First-principles data

[r2SCAN+rVV10] adsorbed W monomer on compressively strained Cu(100) (1.5%, biaxial) (remark: this method missed its lab check on metal adatoms; functionals disagree on its spin): energy change on adsorbing an isolated atom on the surface (negative if bound) = -3.524 eV